Simulation summary

Compound & Symmetry & Theory & Calculated energy gap [eV] \\
\hline
Cs3NaHg2Cl8 & P-3m1, no. 164 & HSE06 & 4.18 \\